Task: estimate the DFT (r2SCAN) result for neutral La on the Ba site in Ba2 La1 O6 Ru1 [R-3] (30-atom cell) (remark: not the ground state).
Answer: average outward displacement of the defect's nearest neighbors -0.176 Å and greatest distance moved by any host atom 0.361 Å

Task: estimate the DFT (r2SCAN) result for a neutral vacant Ni site in Au1 In1 Ni4 [F-43m] (24-atom cell) (remark: doubtful).
Answer: average outward displacement of the defect's nearest neighbors -0.035 Å and greatest distance moved by any host atom 0.043 Å